With HSE06, we obtain for Li4(CN2)F2 (space group R-3m) a heat of formation of -1.72 eV/atom.
With an independent-particle absorption spectrum (r2SCAN+rVV10, shifted to HSE06's gap), we obtain for SbTe3Tl3 (space group P1, no. 1) (gap: HSE06, wavelength: 589, thickness: 500) a calculated energy of the absorption threshold above the fundamental gap of 0.48 eV, a difference in optical absorption threshold between polarizations of 0.24 eV, a linear absorption coefficient at a wavelength of 589 nm of 69.08 per μm, a maximum theoretical power conversion efficiency (PCE) of a solar absorber layer 500 nm thick of 18.4 %, a n at 589 nm of 5.25 and a Δn(589 nm) of 1.185.
With r²SCAN, we obtain for SrAu5 (space group P6/mmm) a crystallographic density D_x of 13.87 g cm⁻³ and a Fermi-level density of states of 0.33 per eV per atom.
With HSE06+D3, we obtain for ClISn (space group Pnma, no. 62) a magnetic moment of 0.00 μB/atom.
Calculations on SrMoO4 (strontium molybdate) (space group I41/amd, no. 141) (temperature: 300) with r²SCAN yield a 4-phonon to total scattering rate ratio for heat-carrying modes (phonon BTE, r2SCAN, 300 K) of 16 % and a κ-weighted median phonon MFP (r2SCAN, BTE, 300 K) of 16.8 nm.
Calculations on antiperovskite CSc3Sn with r2SCAN+rVV10 yield a volume per atom of 18.4 Å³ per atom.
With r2SCAN+rVV10, we obtain for As2Au3Rb3 (space group R-3m, no. 166) a lowest optical phonon frequency ω_opt(Γ) of 42 1/cm and a highest Γ-point phonon frequency including LO–TO splitting of 233 1/cm.
With evGW0, we obtain for ScOBr (scandium oxybromide) (space group Pmmn, no. 59) a calculated band gap of 6.93 eV.